First-principles data

## BeGeSb2 [#122], nitrogen interstitial (N_i)
the study of a defect (r2SCAN+rVV10, against HSE06's band edges) results
defect's formation energy in mid-gap, under the growth that favours it: 4.23 eV
interstitial's formation energy in mid-gap, from its element: 1.08 eV

## bismuth telluride [#12], fluorine interstitial (F_i)
the study of a defect (r2SCAN+rVV10, against HSE06's band edges) results
defect's formation energy in mid-gap, under the growth that favours it: 0.86 eV
interstitial's formation energy in mid-gap, from its element: -2.54 eV

## Ge4SeS3 [P-1], Ga on Ge's site
the study of a defect (r2SCAN+rVV10, against HSE06's band edges) results
defect's formation energy in mid-gap, under the growth that favours it: 0.86 eV

## CsBe4(BO3)3 [#62], hydrogen interstitial (H_i)
the study of a defect (r2SCAN, against HSE06's band edges) results
defect's formation energy in mid-gap, under the growth that favours it: 1.75 eV

## Ca3Mg2Cu2P4 [#164], carbon interstitial (C_i)
the study of a defect (r2SCAN, against HSE06's band edges) results
defect's formation energy in mid-gap, under the growth that favours it: 3.32 eV
interstitial's formation energy in mid-gap, from its element: 3.32 eV

## Ti2SnO6 [#162], cobalt at the titanium position (Co_Ti)
the study of a defect (r2SCAN, against HSE06's band edges) results
defect's formation energy in mid-gap, under the growth that favours it: 0.86 eV

## Pb8Zr5Ti3O24 [#6], thallium at the lead position (Tl_Pb)
the study of a defect (r2SCAN, against HSE06's band edges) results
defect's formation energy in mid-gap, under the growth that favours it: -0.01 eV

## hafnium titanate [#2], sodium interstitial (Na_i)
the study of a defect (r2SCAN, against HSE06's band edges, with one trapped carrier's self-interaction removed) results
defect's formation energy in mid-gap, under the growth that favours it: 1.63 eV
mid-gap cost of interstitial Na from its element: 0.19 eV